compound & symmetry & functional & minimum distance from Li to its nearest neighbors [Å] & largest Li–ligand distance in the first coordination shell [Å] \\
\hline
RbLiCd3O4 & Cm & HSE06 & 1.970 & 2.118 \\